First-principles data

Compound, Case, Method, Remark, Number of contacts per unit area between film Hf and electrode W atoms [per nm²], Minimum distance between Hf in the film and W in the electrode [Å], Mean interfacial bond length between film Hf and electrode W [Å]
ferroelectric Pca2_1 Hf0.5Zr0.5O2(001) film sandwiched between Mo(110) electrodes under short-circuit conditions, "8 cation planes thick, ordered alloy, bcc Mo strained to fit the film, abrupt single-domain model, polarization counted from cubic fluorite, with W in place of the metal of the electrode's first plane at its top interface, polarized away from the top interface, at the interface that the polarization points away from", r2SCAN+rVV10, not checked against measurements, 15.1, 2.94, 3.51